Calculated properties

1. regular Ge-Ge bond near the nitrided GeO<sub>2</sub>/Ge(001) interface, Ge side of interface 2, d = 1.1 Å: DFT (r2SCAN) (remark: one site in one model; one charge is only metastable; the same calculation in HSE06 missed its lab check) transition level above valence band of Ge (+2/0) -0.72 eV
2. H_i in the interfacial region of HfO<sub>2</sub> on Ge(001), lower Ge(001)/HfO<sub>2</sub> interface 2, 5.3 Å into the Ge, charge +1 bonded to 2 Ge, charge -1 bonded to 1 Ge: DFT (r2SCAN) (remark: one site in one model; its depth differs with its charge; the same calculation in HSE06 missed its lab check) transition level above valence band of Ge (+1/-1) 0.19 eV
3. a Ge vacancy near the interface of SiO2 on Ge(001), 4.9 Å into the Ge from interface 1, at a site bonded to 4 Ge: HISS (remark: one site in one model; one charge is only metastable; a nearby site is lower; a lower state of another sort isn't counted; not converged with the cell's size; the same calculation in HSE06 missed its lab check) transition level above valence band of Ge (-3/-4) 1.26 eV